Computed values

According to r2SCAN, LaPd3S4 (space group Pm-3n) has a net spin moment of 0.00 μB per atom.